| compound | space group | case | method | result |
|---|---|---|---|---|
| tetragonal Sc4CSb2 | #139 | neutral Sc-site vacancy (V_Sc) (10-fold site), 35-atom cell | r²SCAN | greatest distance moved by any host atom 0.217 angstrom |
| ZrMgSb | - | (100) surface slab, about 11 Å thick (on the ordered crystal's own axes), with In for the outermost Mg | r²SCAN | work function 3.98 eV |
| Fe2PtAl3 | P4/mmm | - | GGA-PBEsol | length of lattice vector a 2.912 angstrom; length of lattice vector c 8.703 angstrom |
| rhombohedral Ir2RuY4 | #166 | (10-11) facet, 8.1 Å film | GGA-PBEsol | DOS within ~0.2 eV of E_F 0.584 states/eV per atom |